[r²SCAN] Rh (Fm-3m), Cu on Rh's site, 108-site supercell: net Bader charge of copper = 0.23 e, minimum Cu-Rh distance = 2.68 Å, distance of the copper atom from its nominal lattice position = 0.00 Å, number of atoms in the first coordination shell around Cu = 12, trace of the relaxation volume tensor = -1.6 Å3, isotropic part of the elastic dipole tensor = -2.8 eV
[r²SCAN on r²SCAN+rVV10 geometries] bare Cu(111), surface Cu atom (bonded to 9 Cu, and to In of the adsorbate; 0.1 Å below the adsorbate-free surface's top heavy atom; one of 3 alike) beside intact adsorbed InCl3, coverage 1.14 per nm² (remark: at best metastable, as a reacted form is lower): ground-state Bader charge of Cu = -0.06 e, Bader charge on core-ionised Cu, counting the hole's positive charge = 0.44 e